Calculated properties

A neutral molybdenum vacancy defect in MoScB2 in Amm2, No. 38 (pure-element reservoirs, 28-atom supercell) was studied in vdW-DF3-opt1 (remark: doubtful: it includes the strain energy of another functional's geometry), where its formation energy E_f equals 4.2 eV.
A neutral gallium vacancy defect (12-fold site) in Ga9La3Mg2 in C2/m, No. 12 (pure-element reservoirs, 28-atom supercell) was studied in DFT (PBEsol), where its formation energy E_f equals 1.5 eV.
Within r2SCAN+SOC, a neutral copper vacancy defect (site 4 of 4) in Cu7Au3 in P-1, No. 2 (Cu-rich limit, 30-atom supercell) (remark: doubtful: it includes the strain energy of another functional's geometry) is found to have a formation energy E_f of 0.8 eV.
Within r2SCAN+SOC, a neutral indium-on-yttrium antisite in InAuY in P31m, No. 157 (pure-element reservoirs, 27-atom supercell) (remark: doubtful: it includes the strain energy of another functional's geometry) is found to have a formation energy E_f of 2.1 eV.
Within HSE06 hybrid DFT, a neutral Se vacancy (next to 2 Cd and 2 Zn) in Cd2HgZnSe4 in Amm2 (32-atom cell, from the pure elements) (remark: doubtful: it includes the strain energy of another functional's geometry) is found to have a formation energy E_f of 3.1 eV.
A neutral copper-on-cobalt antisite in Al6Cu2CoIr in P3m1, No. 156 (pure-element reservoirs, 40-atom supercell) was studied in r2SCAN meta-GGA, where its formation energy E_f equals 0.3 eV.
Within r2SCAN+SOC, a neutral magnesium-on-lanthanum antisite in LaMg6Ca in P-6m2, No. 187 (pure-element reservoirs, 48-atom supercell) (remark: doubtful: it includes the strain energy of another functional's geometry) is found to have a formation energy E_f of 0.5 eV.
Within rVV10, a neutral tungsten vacancy defect (site 1 of 2) in MoW2NbSe8 in Cm, No. 8 (pure-element reservoirs, 24-atom supercell) is found to have a formation energy E_f of 2.9 eV.
Within SevenNet-l3i5 (machine-learned potential), a neutral aluminum-on-arsenic antisite (next to 1 Al and 3 Ga) in Al2Ga5As3Sb4 in Imm2, No. 44 (pure-element reservoirs, 28-atom supercell) is found to have a formation energy E_f of 1.7 eV.
Within DFT (PBEsol), a neutral Mg vacancy in MgScIrPt in P4mm (32-atom cell, from the pure elements) is found to have a formation energy E_f of 2.9 eV.
Within SevenNet-0 (machine-learned potential), a neutral K interstitial in Rb4KH5 in R-3m (40-atom cell, from the pure elements) is found to have a formation energy E_f of 1.0 eV.
Within DFT (PBEsol), a neutral magnesium-on-silver antisite in AgMgF4 in P2_1/c, No. 14 (pure-element reservoirs, 24-atom supercell) is found to have a formation energy E_f of -7.1 eV.